First-principles data

formula	space group	theory	result
C8H11N5O3	P-1	r²SCAN+rVV10	mean Bader basin volume (C) 7.0 Å³; mean Bader basin volume (H) 4.9 Å³; mean Bader basin volume (O) 17.1 Å³; mean Bader basin volume (N) 13.6 Å³
GeAsTe2	Pmmm	r²SCAN+rVV10	mean Bader basin volume (Ge) 19.9 Å³; mean Bader basin volume (As) 22.6 Å³; mean Bader basin volume (Te) 30.0 Å³